1. ordered In0.5Al0.25Ga0.25Te (No. 8): r²SCAN formation energy per atom -0.40 eV/atom
2. V4GaSiC2 (No. 187): PET-OMat-S (machine-learned potential) compression modulus 179 GPa
3. Li6SbAs (P-3m1), 2 + 2 superlattice: GGA-PBEsol static εr 12.7
4. RbCu3TeSe (No. 156): r²SCAN CBM effective mass 0.37 mₑ
5. ordered Pb2CdS1.5Se1.5 (No. 12), +1.5% strain applied along the [010] axis: r²SCAN (remark: without LO-TO splitting) highest Γ-point phonon frequency 207 cm^-1
6. TaAlSi (P3212): PET-OMat-S (machine-learned potential) atomic volume 15.6 Å^3/atom
7. RbAgCaH4 (I4mm), on the lattice of RbKCaH4: r²SCAN (remark: without LO-TO splitting) highest Γ-point phonon frequency 1463 cm^-1
8. Rh2PdAl3 (P4/mmm): rMS-RPBEl mean density of states in a window of roughly ±0.2 eV centred on EF 0.319 states/eV per atom
9. Ba-Pd-Li-Ga compound BaPdLiGa (No. 160), at the lattice parameters of BaPdCuGa: r²SCAN ⟨dNN⟩ 2.693 angstrom, average Li-site bond length (6 nearest neighbors) 2.623 angstrom
10. Mg2Zn4Se3Te3 (No. 156): GGA-PBEsol minimum optical phonon frequency ω_min at the Γ point (imaginary modes negative) 21.50 cm^-1
11. V-W compound V5W4 (No. 164): LDA theoretical band gap Eg 0.00 eV
12. Ti2AlC MAX phase (No. 194): PET-MAD-S 1.6 (machine-learned potential) atomic volume 13.9 Å^3/atom
13. silver lead tin chloride Ag2PbSnCl6 (No. 146): TM (remark: doubtful: it relaxed to a cell whose proportions differ from the given one's by over 8%) direction-averaged hole mass mh (harmonic mean) 1.962 mₑ
14. Ga4NAs2P (No. 160): HSE formation energy per atom -0.24 eV/atom
15. ordered LaAlSe1.5S0.5 (No. 6): GGA-PBEsol atomic volume 22.7 Å^3/atom
16. MgZnHgCl6 (Cm): LMBJ CBM effective mass 1.03 mₑ